r²SCAN+rVV10 predicts that the (11-2) surface plane of monoclinic Bi4 S9 Sb2 [C2/c, no. 15] (top layer 3 S, then 3 S and Bi4Sb2) has a tensile surface stress averaged over directions of 0.1 N/m.
DFT (r2SCAN) predicts that the (001) surface of Ag2BeSnS4 [I-42m] (ending in half a plane of Ag over 2 S) has a tensile surface stress averaged over directions of -0.9 N/m.
DFT (r2SCAN) gives the (112) surface of cristobalite-type BAsO4 [I-4] (ending in O over BAs, from the bulk band edges) an ionization potential of 10.84 eV.
hybrid DFT (HSE06) gives the (21-31) surface plane of rhombohedral O12 Y6 Zr1 [R-3, no. 148] (top layer 3 O, then O, from the bulk band edges) an electron affinity of 4.66 eV.
hybrid DFT (HSE06) gives the vacancy-hydrogen pair (V(Zn)–H(i)) in wurtzite zinc(II) oxide [P63mc, no. 186] a binding energy (positive if they attract) (v_Zn(0) + H_i(+1) → v_Zn–H_i(+1)) of 1.76 eV, a binding energy (positive if they attract) (v_Zn(-1) + H_i(+1) → v_Zn–H_i(0)) of 2.27 eV and a binding energy (positive if they attract) (v_Zn(-2) + H_i(+1) → v_Zn–H_i(-1)) of 2.71 eV.
DFT (r2SCAN) gives the (100) surface of Heusler Ni2MnSn [Fm-3m] (ending in MnSn over 2 Ni) a work function of 4.17 eV.
r²SCAN+U predicts that the (100) surface of Ni4Nb2O9 [Pbcn] (ending in Ni2O2 over O) has an outer atoms move out from slab middle (Ni) of -0.20 Å.
DFT (r2SCAN) gives Al on Hf's site next to Ti on Hf's site in HfO2 [Pca21] a transition level above valence band (0/-1) of 0.34 eV, a transition level above valence band (-1/-2) of 3.57 eV and a transition level above valence band (-2/-3) of 4.47 eV.
r²SCAN+rVV10 with HSE06 band edges gives a hydrogen interstitial defect in monoclinic Bi1 Sb3 Se6 [P21/m, no. 11] a transition level above valence band (+1/-1) of 0.56 eV and a transition level below conduction band (+1/-1) of 0.27 eV.
hybrid DFT (HSE06) gives interstitial Ga in Ga2Te3 [Cc] a transition level above valence band (+3/+1) of 0.39 eV, a transition level below conduction band (+3/+1) of 0.96 eV, a transition level above valence band (+1/0) of 1.33 eV and a transition level below conduction band (+1/0) of 0.02 eV.
DFT (r2SCAN) predicts that a random alloy of Y0.75In1.25O3 [Ia-3] has a formation energy of -2.58 eV/atom.
r²SCAN with HSE06 band edges gives a silicon-on-gallium substitution in trigonal Al1 Cu2 Ga1 O4 [P-3m1, no. 164] a transition level above valence band (+1/0) of 2.80 eV and a transition level below conduction band (+1/0) of 0.09 eV.
PBE0 gives the carbon-germanium pair (C(O)–Ge(Ga)) in beta-gallia [C2/m, no. 12] a transition level above valence band (+1/0) of 3.45 eV and a transition level above valence band (0/-1) of 3.81 eV.
r²SCAN+rVV10 gives the (001) surface plane of tetragonal Hg1 Mg1 Se4 Zn2 [I-42m, no. 121] (top layer half a plane of Zn, then 2 Se, from the bulk band edges) an ionization potential of 5.80 eV.
DFT (r2SCAN) predicts that the (0001) surface plane of rhombohedral Sn3 Sr1 [R-3m, no. 166] (top layer Sr, then 3 Sn) has an outer atoms move out from slab middle (Sr) of -0.09 Å.
r²SCAN+rVV10 predicts that the (100) surface of BaSrMgAsP [Cmc21] (ending in BaSrMgAsP over BaSrMgAsP) has a filled surface states above valence top of 0.17 eV and a tensile surface stress averaged over directions of 0.1 N/m.